Computed values

r²SCAN+rVV10 predicts that Sn4SbSeS2 (space group P2/m, #10) has an unscreened Drude ħω_p of 4.24 eV, a lowest unscreened intraband plasma energy over electric-field directions of 3.91 eV, a lowest plasmon frequency of 15.79 eV, a localized surface plasmon resonance quality factor −ε1/ε2 at 633 nm of 0.01, a percentage of solar radiation absorbed by an opaque slab of 40 % and a T_vis of a 10 nm film of 12 %.
DFT-r2SCAN predicts that Mg4Pt3Au (space group R-3m) has an unscreened Drude ħω_p of 7.56 eV, a lowest plasmon frequency of 14.92 eV, a localized surface plasmon resonance quality factor −ε1/ε2 at 633 nm of 0.82, a percentage of solar radiation absorbed by an opaque slab of 21 %, a T_vis of a 10 nm film of 28 % and a spectral width of the hyperbolic regime of 0.00 eV.